DFT results

Calculations on NaCl(001) (rock salt structure) covered by Ta(110) with r2SCAN+rVV10 with HSE06 band edges yield an electron barrier of 2.09 eV.
Calculations on CuScS$_2$(11-20) with a V$_2$AlC(10-10) overlayer with r2SCAN+rVV10 with HSE06 band edges (remark: this method failed a lab check: a barrier's change between two metals on one substrate) yield an electron barrier of 0.57 eV and a hole barrier of 1.28 eV.